DFT results

HSE06 gives SmMoO4Cl (C2/m) (remark: 4f levels left out) a calculated energy gap of 3.92 eV.
r²SCAN predicts that ScTi (P-6m2) has a calculated energy gap of 0.00 eV.